Q: What does HSE06 give for the (Be_Ga–Fe_Ga) defect complex in wurtzite GaN (charge -1, spin 5/2, about C1 symmetry, nucleus: Ga with 4 N at 1.94 to 1.96 Å, 3.21 Å from the atom with the most spin, mean of 2 alike) (remark: the isotropic part lacks core polarization)?
A: The principal value of A(⁶⁹Ga) closest to zero is 4.71 MHz, the ⁶⁹Ga A-tensor eigenvalue of intermediate magnitude is 5.49 MHz and the ⁶⁹Ga principal hyperfine coupling constant (largest in magnitude) is 7.67 MHz.

Q: What does HSE06 give for the (Ga_As–N_As) defect complex in zinc blende GaAs (charge 0, spin 1, about Cs symmetry, nucleus: Ga with 4 Ga at 2.44 to 2.59 Å, part of the defect and with the most spin) (remark: the ground state is unsure; the isotropic part lacks core polarization)?
A: The principal value of A(⁶⁹Ga) closest to zero is -43.3 MHz, the ⁶⁹Ga A-tensor eigenvalue of intermediate magnitude is -46.4 MHz and the ⁶⁹Ga principal hyperfine coupling constant (largest in magnitude) is -169 MHz.